Within r²SCAN, the ZrOsSi(112) surface (Pnma, orthorhombic) is found to have a workfunction of 4.27 eV. the Sc₅GeTe₄(110) surface (I4/m, tetragonal) was studied in r²SCAN, where its workfunction equals 3.29 eV.